r2SCAN-D4//PBE0-D3(BJ) run on the gas-phase reaction [ZnClI]2 → 2 ZnClI (remark: not checked against measurements) finished: dissociation enthalpy at 298 K = 93.9 kJ/mol